First-principles data

r2SCAN molecular dynamics predicts that the recoil ejection of Mo from the surface of pristine Mo(100) after an uptake of 7.6 S atoms nm⁻² (outward normal kick of 8.432 eV, Mo site with 9 Mo-Mo and 4 Mo-S bonds to the surface, 1.25 Å down from the uppermost atom, 0.79 nm² surface cell at 0 K, one trajectory) has a force on molybdenum directed back towards the surface at 14.14 fs of 3.75 eV/Å, a force on molybdenum directed back towards the surface at 26.44 fs of 3.37 eV/Å, a force on molybdenum directed back towards the surface at 43.42 fs of 1.66 eV/Å, a force on molybdenum directed back towards the surface at 62.4 fs of 1.93 eV/Å, a force on molybdenum directed back towards the surface at 80.4 fs of 1.90 eV/Å and a force on molybdenum directed back towards the surface at 105.36 fs of 1.59 eV/Å.